First-principles data

* B10N8AsP (space group C222): optB88-vdW (remark: doubtful: it includes the strain energy of another functional's geometry) energy of mixing ΔE_mix (reference states: B₅N₄P and B₅N₄As, both in space group I4̄m2) 1.558 meV atom⁻¹